First-principles data

InAlO3 in #155, neutral hydrogen interstitial, 40-atom cell, from the pure elements by PET-OMAD-S (machine-learned potential) -> defect formation energy 0.8 eV
4H-barium ruthenate, neutral missing ruthenium atom, 40-atom cell, from the pure elements by DFT-PBEsol -> defect formation energy 1.9 eV
SnGe4SeTe4 in #8, neutral tin antisite on the germanium site (site 1 of 4), 30-atom cell, from the pure elements by DFT (LDA) (remark: doubtful: it includes the strain energy of another functional's geometry) -> defect formation energy -0.4 eV
Ba2ZrTiO6 in #225, neutral missing zirconium atom, 40-atom cell, from the pure elements by DFT-r2SCAN -> defect formation energy 16.6 eV
MgCd3Zn4O8 in #156, neutral magnesium antisite on the zinc site (site 2 of 2), 32-atom cell, from the pure elements by DFT-PBEsol -> defect formation energy -2.5 eV
HfTiC2 in #166, neutral missing hafnium atom, 28-atom cell, from the pure elements by DFT-PBE -> defect formation energy 8.7 eV
SnGe2Si3N8 in #6, neutral silicon antisite on the germanium site (site 1 of 2), 42-atom cell, from the pure elements by DFT-PBE -> defect formation energy -2.5 eV
wurtzite silicon carbide, neutral missing silicon atom, 48-atom cell, Si-rich by SevenNet-l3i5 (machine-learned potential) -> defect formation energy 6.5 eV
Mg3ZnO4 in #65, neutral missing zinc atom, under -1% of biaxial strain in the (001) plane ({110} on the underlying cubic axes), 32-atom cell, from the pure elements by DFT-PBEsol -> defect formation energy 5.2 eV
CoNi3Si8 in Pmmm, neutral Co-on-Si antisite (next to 2 Co, 2 Ni and 6 Si), 24-atom cell, from the pure elements by DFT (LDA) (remark: doubtful: it includes the strain energy of another functional's geometry) -> defect formation energy 1.1 eV
MgPbSeTe in #160, neutral missing selenium atom, 28-atom cell, from the pure elements by DFT-PBE -> defect formation energy 2.5 eV
InN (indium nitride), neutral missing indium atom, 36-atom cell, In-rich by PET-OMat-S (machine-learned potential) -> defect formation energy 6.1 eV